PBEsol+DMFT run on Ni2LaMgAs2 [No. 164] finished: calculated bandgap = 0.00 eV
DFT (PBEsol) run on Mg2CaAs2 [No. 164], constrained to the CaMg2P2 lattice finished: calculated bandgap = 1.11 eV